Computed values

* surface-bound TiCl4 on silicon-terminated C54-TiSi2(111): detailed balance with unit sticking on rev-vdW-DF2 (remark: this method missed its lab check on binding energies) log10 k_des (s⁻¹) at 200 °C 8.8, log10 k_des (s⁻¹) at 300 °C 10.0, log10 k_des (s⁻¹) at 400 °C 10.9
* breakdown of SiH2(CH3)2 already adsorbed on copper (111) into SiH2CH3* and CH3*: harmonic transition-state theory on rev-vdW-DF2 (remark: this method missed its lab check on barriers; only an estimate, as no saddle converged) log10 of the forward rate coefficient in s⁻¹ at 200 °C 2.1, log10 of the forward rate coefficient in s⁻¹ at 300 °C 4.0, log10 of the forward rate coefficient in s⁻¹ at 400 °C 5.3, log10 of the site-normalized backward rate constant in s⁻¹ at unit coverages, 300 °C 8.4, reactive sticking coefficient at 300 °C (log10) -7.7